DFT results

HISS run on CaMgRh2O2 (space group Fmmm, No. 69) finished: theoretical VBM–CBM gap = 0.00 eV
SevenNet-l3i5 (machine-learned potential) run on Ta5Cr (space group P4/mmm, No. 123) finished: volume per atom = 17.2 A^3/atom
DFT (LDA) run on BaSrZnF6 (space group Imm2) finished: direction-averaged hole mass m_h (harmonic mean) = 3.903 m_0
DFT (PBEsol) run on Cs3LaIn2S6 (space group Cm) finished: enthalpy of formation = -1.21 eV/atom
PET-OMAD-S (machine-learned potential) run on Rb2SnZn2Te4 (space group C2/m, No. 12) finished: volume per atom = 33.1 A^3/atom
HSE12s run on HfSnS4 (space group C2/m, No. 12) finished: theoretical VBM–CBM gap = 1.06 eV
DFT (PBEsol) run on Ti6Zn4AlCd (space group C2/m, No. 12) finished: DOS near E_F (about ±0.4 eV) = 0.999 states/eV per atom, near-E_F spin polarization = -3.61 %, G_VRH = 44.59 GPa, E_Hill = 118.8 GPa, maximum zone-centre vibrational frequency of the computational cell = 335.6 1/cm, largest single-site spin moment (m_max) = 0.186 Bohr magnetons
GFN1-xTB (tight binding) run on AlB4N5 (space group I-4m2, No. 119), -0.75% isotropic strain within the (001) plane finished: energy difference ΔE with respect to the unstrained lattice = 1.569 meV atom⁻¹, average in-plane stress (tensile positive) = -4.910 GPa
SevenNet-0 (machine-learned potential) run on ScAg3As2O8 (space group C2/m, No. 12), 6 GPa (remark: without LO-TO splitting) finished: highest optical phonon frequency at Γ = 833 1/cm
DFT (r2SCAN) run on V3W5 (space group P4/mmm, No. 123) finished: D_calc = 15.03 g/cm3, average distance from each atom to its closest neighbor = 2.671 Å, cell length a = 3.096 Å, lattice constant c = 12.35 Å, average distance from the V site to its 8 nearest neighbors = 2.671 Å
PET-OMAD-S (machine-learned potential) run on In2BPSb2 (space group I-4m2, No. 119) finished: B_0 = 62 GPa
PET-OMat-S+D3(BJ) (machine-learned potential) run on rosiaite-type calcium metaantimonate finished: orientation-averaged phonon thermal conductivity at room temperature = 11.46 W/(m K), κ_L perpendicular to c at room temperature = 14.35 W/(m K), c-axis lattice thermal conductivity at room temperature = 5.679 W/(m K), isotopically pure lattice thermal conductivity κ_pure at room temperature, averaged over x, y and z = 11.58 W/(m K)
DFT (r2SCAN) run on InAlP2 (space group P-4m2, No. 115) finished: cell length a = 4.014 Å, lattice constant c = 5.689 Å, D_calc = 3.692 g/cm3, average distance from each atom to its closest neighbor = 2.425 Å, minimum first-shell distance around In = 2.536 Å, distance from indium to the furthest atom in its first coordination sphere = 2.536 Å
HSE06+D3(BJ) run on ZrTaSi2Te2 (space group Imma, No. 74) finished: enthalpy of formation = -0.76 eV/atom
DFT (PBEsol) run on KBa2BiO5 (space group Immm, No. 71), (010) plane strained biaxially by -3%, remaining dimensions unchanged (remark: without LO-TO splitting) finished: highest optical phonon frequency at Γ = 654 1/cm
DFT (PBEsol) run on Rb2Na2SeTe (space group P4mm, No. 99) finished: B_0 = 19 GPa